First-principles data

## one Co atom on free-standing monolayer 1T-HfSe2 with two Se vacancies, one in each face and as close as they can be, where it lands
r²SCAN+rVV10 results
remark: this method missed its lab check
normal distance to the central plane of the 2D layer: 0.95 Å

## InGaZnO4 (P2/m), Si on Ga's site next to interstitial F, Ga and Zn ordered in rows, charge +1, spin 1/2, about C1 symmetry, nucleus: Ga with 5 O at 1.87 to 2.13 Å, 3.58 Å from the atom with the most spin
r²SCAN on HSE06 geometries results
remark: a lower, rearranged state exists; the isotropic part lacks core polarization; in a test radical the isotropic part was over 25% off the all-electron value
⁶⁹Ga isotropic hyperfine coupling: -33.8 MHz
⁶⁹Ga anisotropic hyperfine parameter b (A∥ = a + 2b): 3.19 MHz